Simulation summary

Crystal; Symmetry; Case; expt.; Theory; Result
TaWO5; Amm2; -; -; PBEsol; "ρ 7.813 g cm⁻³; mean nearest-neighbor separation 1.920 Å; unit-cell edge length a 3.830 Å; unit-cell edge length b 3.835 Å; lattice parameter c 12.87 Å; mean bond length between the Ta site and its 6 nearest neighbours 1.997 Å"
antifluorite Na2Se; Fm-3m; +1% biaxial strain in the (110) plane; unstrained Na2Se (C1, Fm-3m): density 2.625 g/cm³; PBEsol; "ρ 2.649 g cm⁻³; mean nearest-neighbor separation 2.930 Å; minimum first-shell coordination distance d_min of Na 2.930 Å; maximum distance from Na to its first-shell neighbors 2.952 Å; out-of-plane strain ε⊥ for the (110) orientation -0.659 %"
anatase HfO2; I4_1/amd; -; HfO2 (tetragonal, P42/nmc): density 10 g/cm³; PBEsol; "ρ 8.467 g cm⁻³; mean nearest-neighbor separation 2.048 Å; unit-cell edge length a 3.973 Å; mean bond length between the Hf site and its 6 nearest neighbours 2.071 Å"
BiRuTi2O6; R3; -; -; PBE; "ρ 7.091 g cm⁻³; mean nearest-neighbor separation 2.030 Å; unit-cell edge length a 5.511 Å; lattice parameter c 13.40 Å; d_avg (Ti site to first-shell neighbours) 2.006 Å"
WCo7; P4/mmm; -; -; PBEsol; "ρ 11.33 g cm⁻³; mean nearest-neighbor separation 2.459 Å; unit-cell edge length a 3.534 Å; lattice parameter c 6.995 Å; mean bond length between the W site and its 12 nearest neighbours 2.518 Å"
B1 YAs; -; -; density 5.59 g/cm³ (cubic), a = 5.786 Å (NaCl type); PBE; "ρ 5.502 g cm⁻³; mean nearest-neighbor separation 2.913 Å; unit-cell edge length a 5.826 Å; mean bond length between the As site and its 6 nearest neighbours 2.913 Å"
MgI2; P42/nmc; -; MgI2 (P-3m1): density 4.43 g/cm³ (observed density); r2SCAN+D3(BJ); "ρ 3.832 g cm⁻³; mean nearest-neighbor separation 2.740 Å; unit-cell edge length a 4.336 Å; lattice parameter c 12.82 Å; mean bond length between the Mg site and its 4 nearest neighbours 2.740 Å"
1T-TiSe2; P-3m1; -; density 5.26 g/cm³ (hexagonal), a = 3.54, c = 5.99 Å (CdI2 type (C6)); PBE+D3(BJ); "ρ 5.549 g cm⁻³; mean nearest-neighbor separation 2.540 Å; unit-cell edge length a 3.482 Å; lattice parameter c 5.867 Å; mean bond length between the Ti site and its 6 nearest neighbours 2.540 Å"
WCr3Al2C2; P3m1; -; -; PBEsol; "ρ 7.573 g cm⁻³; mean nearest-neighbor separation 2.145 Å; unit-cell edge length a 2.868 Å; lattice parameter c 12.86 Å; mean bond length between the W site and its 3 nearest neighbours 2.104 Å"
HfSeTe; P-6m2; -; -; PBE+D3(BJ); "ρ 8.070 g cm⁻³; mean nearest-neighbor separation 2.788 Å; unit-cell edge length a 3.714 Å; lattice parameter c 13.26 Å; mean bond length between the Hf site and its 6 nearest neighbours 2.788 Å"
B2 PdIn; -; -; a = 3.25 Å (B2); PBEsol; "ρ 10.73 g cm⁻³; mean nearest-neighbor separation 2.812 Å; unit-cell edge length a 3.247 Å; mean bond length between the In site and its 8 nearest neighbours 2.812 Å"
AlIn3N4; Pm-3m; -; -; PBEsol; "ρ 7.587 g cm⁻³; mean nearest-neighbor separation 2.270 Å; unit-cell edge length a 4.540 Å; mean bond length between the In site and its 6 nearest neighbours 2.270 Å"
PbO; P4/nmm; -; density 9.355 g/cm³ (tetragonal), a = 3.973, c = 5.019 Å (litharge (tetragonal, B10)); rVV10; "ρ 8.915 g cm⁻³; mean nearest-neighbor separation 2.364 Å; unit-cell edge length a 4.081 Å; lattice parameter c 4.993 Å; mean bond length between the Pb site and its 4 nearest neighbours 2.364 Å"
GePbCSn; P3m1; -; -; rev-vdW-DF2; "ρ 7.089 g cm⁻³; mean nearest-neighbor separation 2.363 Å; unit-cell edge length a 4.041 Å; lattice parameter c 6.800 Å; mean bond length between the Pb site and its 3 nearest neighbours 2.433 Å"
CoNb2O6; P42/mnm; -; CoNb2O6 (Pbcn): density 5.56 g/cm³; PBEsol; "ρ 5.624 g cm⁻³; mean nearest-neighbor separation 1.987 Å; unit-cell edge length a 4.745 Å; lattice parameter c 8.935 Å; mean bond length between the Nb site and its 6 nearest neighbours 1.984 Å"
V4SSeTe6; P3m1; -; -; rev-vdW-DF2; "ρ 6.351 g cm⁻³; mean nearest-neighbor separation 2.611 Å; unit-cell edge length a 3.493 Å; lattice parameter c 26.73 Å; mean bond length between the V site and its 6 nearest neighbours 2.636 Å"
LuScAl2O6; R32; -; -; PBE; "ρ 6.217 g cm⁻³; mean nearest-neighbor separation 1.939 Å; unit-cell edge length a 5.211 Å; lattice parameter c 12.60 Å; mean bond length between the Sc site and its 3 nearest neighbours 2.071 Å"
Au2ZnSnSe4; Aem2; -; -; PBEsol; "ρ 7.236 g cm⁻³; mean nearest-neighbor separation 2.478 Å; unit-cell edge length a 8.267 Å; unit-cell edge length b 8.473 Å; lattice parameter c 11.71 Å"
HfZrSe4; Cmmm; -; -; PBEsol; "ρ 6.337 g cm⁻³; mean nearest-neighbor separation 2.613 Å; unit-cell edge length a 9.027 Å; unit-cell edge length b 9.035 Å; lattice parameter c 3.763 Å; mean bond length between the Zr site and its 6 nearest neighbours 2.655 Å"
L12 Ag3Au; Pm-3m; -; -; PBE; "ρ 12.14 g cm⁻³; mean nearest-neighbor separation 2.930 Å; unit-cell edge length a 4.144 Å; mean bond length between the Au site and its 12 nearest neighbours 2.930 Å"
Na2AuNbO4; P-6m2; -; -; PBE; "ρ 5.365 g cm⁻³; mean nearest-neighbor separation 2.072 Å; unit-cell edge length a 3.635 Å; lattice parameter c 10.82 Å; mean bond length between the Au site and its 3 nearest neighbours 2.098 Å"
GeSe2; P4_2/nmc; -; GeSe2 (orthorhombic): density 4.345 g/cm³; PBE+D3(BJ); "ρ 5.089 g cm⁻³; mean nearest-neighbor separation 2.405 Å; unit-cell edge length a 3.702 Å; mean bond length between the Se site and its 2 nearest neighbours 2.405 Å"
CaCu2S2; I4/mmm; -; -; r2SCAN; "ρ 4.605 g cm⁻³; mean nearest-neighbor separation 2.517 Å; unit-cell edge length a 3.657 Å; lattice parameter c 12.47 Å; mean bond length between the Ca site and its 8 nearest neighbours 3.031 Å"
BaCuPbO4; I4mm; -; -; PBEsol; "ρ 8.155 g cm⁻³; mean nearest-neighbor separation 2.110 Å; unit-cell edge length a 3.913 Å; lattice parameter c 12.55 Å; mean bond length between the Ba site and its 9 nearest neighbours 2.750 Å"
cubic Cs3Sb; -; uniaxially strained by -3% along [110]; unstrained Cs3Sb (cubic, Fm-3m): density 4.4 g/cm³; PBE; "ρ 4.298 g cm⁻³; mean nearest-neighbor separation 4.004 Å; minimum first-shell coordination distance d_min of Cs 4.001 Å; maximum distance from Cs to its first-shell neighbors 4.059 Å; ⟨ε⊥⟩ 1.096 %"
Pb2SnZrO6; P4/mmm; -; -; r2SCAN; "ρ 8.558 g cm⁻³; mean nearest-neighbor separation 2.213 Å; unit-cell edge length a 4.131 Å; lattice parameter c 8.189 Å; mean bond length between the Sn site and its 6 nearest neighbours 2.048 Å"
GaAlAs2; Ima2; -; -; PBEsol; "ρ 4.450 g cm⁻³; mean nearest-neighbor separation 2.460 Å; unit-cell edge length a 8.043 Å; unit-cell edge length b 8.042 Å; lattice parameter c 11.38 Å"
rock-salt InN; Fm-3m; -; InN (wurtzite, P63mc): density 6810 kg/m³ (300 K); PBE; "ρ 8.258 g cm⁻³; mean nearest-neighbor separation 2.348 Å; unit-cell edge length a 4.697 Å; mean bond length between the N site and its 6 nearest neighbours 2.348 Å"
Hf2ZrTaO8; C222; -; -; PBE; "ρ 7.446 g cm⁻³; mean nearest-neighbor separation 2.053 Å; unit-cell edge length a 5.696 Å; unit-cell edge length b 10.41 Å; lattice parameter c 5.693 Å; mean bond length between the Ta site and its 6 nearest neighbours 2.042 Å"
WPtSe4; P-3m1; -; -; rev-vdW-DF2; "ρ 8.977 g cm⁻³; mean nearest-neighbor separation 2.544 Å; unit-cell edge length a 3.568 Å; lattice parameter c 11.66 Å; mean bond length between the W site and its 6 nearest neighbours 2.589 Å"
Pb2SnSe3; Fmmm; -; -; PBEsol; "ρ 7.694 g cm⁻³; mean nearest-neighbor separation 2.990 Å"
Na2MoO4; Fd-3m; uniaxially strained by +0.5% along [001]; unstrained Na2MoO4 (cubic, H1_1 type, Fd-3m): density 3.6 g/cm³; r2SCAN; "ρ 3.660 g cm⁻³; mean nearest-neighbor separation 1.947 Å; minimum first-shell coordination distance d_min of Na 2.379 Å; maximum distance from Na to its first-shell neighbors 2.396 Å; ⟨ε⊥⟩ -0.114 %"